Simulation summary

Compound & Symmetry & Case & Functional & Calculated VBM–CBM gap [eV] \\
\hline
Bi$_2$Te$_3$ & - & nanosheet & HSE06 & 1.5 \\
TlIn$_2$P$_3$ & I$\bar{4}$m2 & - & WC & 0.0 \\